First-principles data

Calculations on AuVZr2 (P4/mmm) with DFT (r2SCAN) yield a shortest Zr–V distance of 2.90 Å and a shortest Zr–Au distance of 2.96 Å. With r²SCAN+rVV10, we obtain for KScSn2Cl8 (P-1) a shortest Sc–Cl distance of 2.45 Å, a shortest Sn–Cl distance of 2.56 Å and a shortest K–Cl distance of 3.06 Å. Calculations on Au4GaAl (P4/mmm) with DFT (r2SCAN) yield a shortest Au–Au bond length of 2.72 Å, a shortest Au–Al distance of 2.76 Å and a shortest Au–Ga distance of 2.79 Å. Calculations on InCu4Pd5 (P4/mmm) with DFT (r2SCAN) yield a shortest Pd–Cu distance of 2.58 Å and a shortest Pd–In distance of 2.75 Å. Calculations on Mn3Co4Si (I4/mmm) with DFT (r2SCAN) yield a shortest Co–Si distance of 2.42 Å and a shortest Mn–Co distance of 2.42 Å. Calculations on AlTa3C (Cmcm) with DFT (r2SCAN) yield a shortest Ta–C distance of 2.18 Å and a shortest Ta–Al distance of 2.71 Å. Calculations on Am4Al6O12Se (I-43m) with DFT (r2SCAN) yield a shortest Al–O distance of 1.75 Å, a shortest Am–O distance of 2.44 Å and a shortest Am–Se distance of 2.98 Å. With r²SCAN+U, we obtain for Ag2Cu2F7 (Cm) a shortest Cu–F distance of 1.88 Å and a shortest Ag–F distance of 2.20 Å. Calculations on V2Mn3Al (P4/mmm) with DFT (r2SCAN) yield a shortest V–Mn distance of 2.57 Å and a shortest Mn–Al distance of 2.65 Å. With DFT (r2SCAN), we obtain for NaLi2SiF8 (P2/m) a shortest Si–F distance of 1.69 Å, a shortest F–F bond length of 1.92 Å, a shortest Li–F distance of 2.00 Å and a shortest Na–F distance of 2.27 Å. With DFT (r2SCAN), we obtain for ScPdAcSe3 (P21/m) a shortest Pd–Se distance of 2.52 Å, a shortest Sc–Se distance of 2.65 Å and a shortest Ac–Se distance of 3.11 Å. With DFT (r2SCAN), we obtain for Bi2CrZr6 (P-62m) a shortest Zr–Cr distance of 2.69 Å and a shortest Zr–Bi distance of 3.06 Å. With r²SCAN+rVV10, we obtain for C14H12Cl2CuN4S2 (P21) a shortest N–H distance of 1.01 Å, a shortest C–H distance of 1.08 Å, a shortest C–N distance of 1.32 Å, a shortest C–C bond length of 1.39 Å, a shortest C–S distance of 1.74 Å and a shortest Cu–N distance of 1.97 Å. With r²SCAN+rVV10, we obtain for Nb2MnTe6 (C2/m) a shortest Mn–Te distance of 2.69 Å and a shortest Nb–Te distance of 2.77 Å. With DFT (r2SCAN), we obtain for RhBaF5 (C2/c) a shortest Rh–F distance of 1.96 Å and a shortest Ba–F distance of 2.52 Å. Calculations on LiErSeS (R3m) with DFT (r2SCAN) yield a shortest Er–S distance of 2.71 Å, a shortest Li–S distance of 2.78 Å and a shortest Li–Se distance of 2.78 Å.